Simulation summary

When Y4Ag3Zn in P4/mmm (-1% biaxial strain in the (001) plane) is calculated with r²SCAN, the density of states within about 0.2 eV of the Fermi energy is 0.644 states/eV per atom, the energy relative to the unstrained structure is 1.257 meV per atom and the ⟨σ_∥⟩ (tension positive) is -0.921 GPa. When orthorhombic V2NbSb in Ama2 is calculated with r²SCAN, the density of states within about 0.2 eV of the Fermi energy is 0.538 states/eV per atom, the Hill-averaged shear modulus G_H is 82.86 GPa, the VRH-averaged elastic modulus E is 215.6 GPa, the isotropic Poisson ratio (VRH) is 0.301, the longitudinal sound velocity v_l (polycrystalline) is 5.969 km/s and the transverse acoustic velocity v_T in polycrystalline form is 3.184 km/s.